compound & symmetry & case & method & ionization potential [eV] \\
\hline
NaAgC2 & P4/mmm & (110) surface, 10.5 Å film & TASK & 5.48 \\
(100) FrAuI2Cl surface & I4/mmm & 12.2 Å slab & HSE06 hybrid DFT & 6.45 \\